r2SCAN run on Y2Co3Al in R-3m finished: elongation of the equilibrium shape = 1, flatness of the equilibrium shape = 1.057, share of the equilibrium shape on its main form of face = 30 %, mean surface energy of the equilibrium shape = 1.45 J/m², formation energy of a 5 nm particle = -0.024 eV per atom, sphericity of the equilibrium shape = 0.97
r2SCAN run on Li2IrGa in F-43m finished: elongation of the equilibrium shape = 1, flatness of the equilibrium shape = 1, share of the equilibrium shape on its main form of face = 89.6 %, mean surface energy of the equilibrium shape = 0.99 J/m², formation energy of a 5 nm particle = -0.337 eV per atom, sphericity of the equilibrium shape = 0.88
r2SCAN run on SrPbLa8Si6O26 in No. 143 finished: elongation of the equilibrium shape = 1
r2SCAN+rVV10 run on sylvanite AgAuTe4 finished: elongation of the equilibrium shape = 1.26, flatness of the equilibrium shape = 1.445, share of the equilibrium shape on its main form of face = 33 %, mean surface energy of the equilibrium shape = 0.46 J/m², formation energy of a 5 nm particle = 0.032 eV per atom, sphericity of the equilibrium shape = 0.90